Simulation summary

[r2SCAN meta-GGA] monoclinic B6P5N [Cm, monoclinic], neutral vacant boron site (Vac_B) (site 2 of 4), 36-atom simulation cell: maximum change in position of a host atom = 0.337 Å
[DFT (PBE)] tetragonal Be12Pt [I4/mmm, tetragonal], neutral carbon at an interstitial site (C_i), 52-atom simulation cell: maximum change in position of a host atom = 0.533 Å
[DFT (PBE)] Al2O3 [R3m], neutral Al interstitial, 35-atom cell: maximum change in position of a host atom = 2.122 Å
[DFT (PBE)] hexagonal Zr3O [P6_322, hexagonal], neutral carbon at an interstitial site (C_i), 24-atom simulation cell: maximum change in position of a host atom = 0.048 Å
[DFT (PBE)] α-quartz SiO2 [P3121], neutral Li interstitial, 27-atom cell: maximum change in position of a host atom = 0.150 Å
[DFT (PBEsol)] trigonal ordered Mg0.25Zn0.75O [P3m1, trigonal], neutral oxygen self-interstitial (O_i), 32-atom simulation cell: maximum change in position of a host atom = 0.770 Å
[DFT (PBE)] orthorhombic ScNbSi2 [Pmc2_1, orthorhombic], neutral silicon self-interstitial (Si_i), 32-atom simulation cell: maximum change in position of a host atom = 0.395 Å
[r2SCAN meta-GGA] hcp Ti, neutral oxygen at an interstitial site (O_i), 36-atom simulation cell: maximum change in position of a host atom = 0.040 Å
[r2SCAN meta-GGA] orthorhombic Hf2ZrNbN4 [Cmmm, orthorhombic], neutral carbon at an interstitial site (C_i), 32-atom simulation cell: maximum change in position of a host atom = 0.338 Å
[r2SCAN meta-GGA] beta-Ga2O3 [C2/m], neutral O interstitial, 30-atom cell: maximum change in position of a host atom = 0.975 Å
[DFT (PBE)] tetragonal ordered HgTe0.5Se0.5 [P-4m2, tetragonal], neutral hydrogen at an interstitial site (H_i), 32-atom simulation cell: maximum change in position of a host atom = 0.794 Å
[DFT (PBE)] Ta5NbN6 [Cm], neutral N interstitial, 24-atom cell: maximum change in position of a host atom = 0.092 Å